Simulation summary

PBE+D4 gives BiSbTe3 in #160 (+1.5% [1-100] uniaxial strain, lateral dimensions fixed) an energy relative to the unstrained structure of 1.847 meV per atom and a uniaxial tensile stress (negative in compression) of 1.166 GPa. DFT (LDA) gives InAs (under biaxial strain of -2.4% in the (001) plane) an energy relative to the unstrained structure of 8.029 meV per atom and an average of the two in-plane principal stresses (tension taken as positive) of -2.021 GPa. DFT-PBEsol predicts that LiScTe4 in #14 (shear strain of +0.75% between the [010] and [001] directions) has an energy relative to the unstrained structure of 0.051 meV per atom and a tangential stress of 0.090 GPa. revPBE+D3(BJ) gives 2H delafossite CuInO2 (under biaxial strain of +3.6% in the (0001) plane) an energy relative to the unstrained structure of 18.28 meV per atom and an average of the two in-plane principal stresses (tension taken as positive) of 5.717 GPa.